First-principles data

* In6AlSb7 (Imm2), neutral In vacancy (site 3 of 3), 28-atom cell, from the pure elements: mBEEF (remark: doubtful: it includes the strain energy of another functional's geometry) energy of formation 2.94 eV